{"compound": "Ru(chd)(CO)3 adsorbed on Ru(0001) precovered with 7.5 H per nm²", "system": "1.59 nm² cell, chd: 1,3-cyclohexadiene", "method": "rev-vdW-DF2", "shortest bond from adsorbate Ru to surface Ru [Å]": 2.76, "shortest bond from adsorbate C to surface Ru [Å]": 2.13, "shortest bond from adsorbate O to surface Ru [Å]": 2.14, "longest Ru-C bond length within the adsorbate [Å]": 2.26, "longest C-C bond length within the adsorbate [Å]": 1.54, "longest C-O bond length within the adsorbate [Å]": 1.26}
{"compound": "Zr-doped orthorhombic Pbcn HfO2 with 25% of cation sites doped", "system": "fully relaxed Hf24Zr8O64 supercell, one special quasi-random structure", "method": "HSE06 on r2SCAN+rVV10 geometries", "remark": "not checked against measurements", "highest filled level relative to the polar Pca21 phase's (aligned at the anions) [eV]": -0.42, "lowest empty level relative to the polar Pca21 phase's (aligned at the anions) [eV]": 0.13}